Computed values

Q: What does r2SCAN give for Sc<sub>6</sub>Cu<sub>17</sub>Al<sub>7</sub> (space group Fm-3m)?
A: The bulk modulus B<sub>0</sub> is 121 GPa.

Task: estimate the r²SCAN+rVV10 result for As2TeSe2 (space group C2/m).
Answer: bulk modulus B<sub>0</sub> 27 GPa

Task: estimate the r2SCAN result for La<sub>3</sub>YSe<sub>6</sub> (space group R-3).
Answer: bulk modulus B<sub>0</sub> 52 GPa

Q: What does r2SCAN give for NiZnSi (space group F-43m)?
A: The bulk modulus B<sub>0</sub> is 142 GPa.

Q: What does r²SCAN+rVV10 give for La<sub>23</sub>CmCu<sub>24</sub>Bi<sub>32</sub> (space group I-4)?
A: The bulk modulus B<sub>0</sub> is 71 GPa.

Q: What does r²SCAN+rVV10 give for Ba<sub>6</sub>Ga<sub>2</sub>TeO<sub>12</sub> (space group C2/m)?
A: The bulk modulus B<sub>0</sub> is 93 GPa.

Q: What does r²SCAN+rVV10 give for As<sub>2</sub>O<sub>5</sub> (space group C2/c)?
A: The bulk modulus B<sub>0</sub> is 58 GPa.
Measurements on As2O5 (P212121) find a bulk modulus of 78.1 GPa.

Q: What does r2SCAN give for BiTa<sub>7</sub>O<sub>19</sub> (space group P-6c2)?
A: The bulk modulus B<sub>0</sub> is 200 GPa.

Q: What does r2SCAN give for Na<sub>7</sub>EuBe<sub>8</sub>SiO<sub>4</sub>(AsO<sub>4</sub>)<sub>7</sub> (space group C2)?
A: The bulk modulus B<sub>0</sub> is 67 GPa.

Q: What does r2SCAN give for Zr<sub>15</sub>WO<sub>9</sub>N<sub>16</sub> (space group R3)?
A: The bulk modulus B<sub>0</sub> is 179 GPa.

Q: What does r²SCAN+rVV10 give for Sr<sub>3</sub>Au<sub>2</sub>Zn<sub>3</sub> (space group Cmcm)?
A: The bulk modulus B<sub>0</sub> is 38 GPa.

Q: What does r²SCAN+rVV10 give for perovskite BaHfS<sub>3</sub>?
A: The bulk modulus B<sub>0</sub> is 82 GPa.

Task: estimate the r2SCAN result for KTa<sub>3</sub>Si<sub>6</sub>N<sub>12</sub> (space group P-62m).
Answer: bulk modulus B<sub>0</sub> 110 GPa

Q: What does r2SCAN give for Be<sub>15</sub>Al<sub>4</sub>O<sub>21</sub> (space group Cm)?
A: The bulk modulus B<sub>0</sub> is 213 GPa.

Task: estimate the r²SCAN+rVV10 result for InAsSe3 (space group R-3).
Answer: bulk modulus B<sub>0</sub> 33 GPa

Q: What does r²SCAN+rVV10 give for InAl2AsP2 (space group Cmc21)?
A: The bulk modulus B<sub>0</sub> is 80 GPa.

Q: What does r2SCAN give for Cs2Sc9Te12 (space group P-31m)?
A: The bulk modulus B<sub>0</sub> is 35 GPa.

Q: What does r2SCAN give for wurtzite AlSb?
A: The bulk modulus B<sub>0</sub> is 56 GPa.
Measurements on AlSb (zincblende, F-43m) find a bulk modulus of 58.2 GPa.

Q: What does r²SCAN+rVV10 give for KGaGeSe<sub>4</sub> (space group I-4)?
A: The bulk modulus B<sub>0</sub> is 21 GPa.

Task: estimate the r2SCAN result for Bi6TiF22 (space group P-1).
Answer: bulk modulus B<sub>0</sub> 40 GPa

Task: estimate the r2SCAN result for ScInAl<sub>2</sub>O<sub>6</sub> (space group P-3m1).
Answer: bulk modulus B<sub>0</sub> 209 GPa

Q: What does r2SCAN give for HfMn (space group Pm-3m)?
A: The bulk modulus B<sub>0</sub> is 67 GPa.

Task: estimate the r2SCAN result for TaZn<sub>2</sub>P<sub>3</sub> (space group Cmc2<sub>1</sub>).
Answer: bulk modulus B<sub>0</sub> 76 GPa

Task: estimate the r²SCAN+rVV10 result for NaGaGe2Se6 (space group Cc).
Answer: bulk modulus B<sub>0</sub> 24 GPa

Q: What does r2SCAN give for ordered Zr<sub>0.75</sub>Ti<sub>0.25</sub>C (space group C2/m)?
A: The bulk modulus B<sub>0</sub> is 233 GPa.

Q: What does r2SCAN give for SrTiTeO<sub>6</sub> (space group P312)?
A: The bulk modulus B<sub>0</sub> is 103 GPa.

Q: What does r2SCAN give for Co<sub>3</sub>Ga<sub>3</sub>Ge (space group R-3m)?
A: The bulk modulus B<sub>0</sub> is 164 GPa.

Task: estimate the r2SCAN result for MgHf<sub>2</sub>N<sub>3</sub> (space group Immm).
Answer: bulk modulus B<sub>0</sub> 237 GPa

Q: What does r2SCAN give for Ni<sub>24</sub>Ru<sub>3</sub>OsZn<sub>4</sub> (space group Pm-3m)?
A: The bulk modulus B<sub>0</sub> is 201 GPa.

Task: estimate the r2SCAN result for La2SiO3S2 (space group I4/m).
Answer: bulk modulus B<sub>0</sub> 96 GPa

Q: What does r2SCAN give for Zr<sub>8</sub>O<sub>2</sub>N<sub>3</sub> (space group C2/m)?
A: The bulk modulus B<sub>0</sub> is 186 GPa.

Q: What does r2SCAN give for Sc<sub>6</sub>Ni<sub>13</sub>Pt<sub>3</sub>Si<sub>7</sub> (space group R3m)?
A: The bulk modulus B<sub>0</sub> is 178 GPa.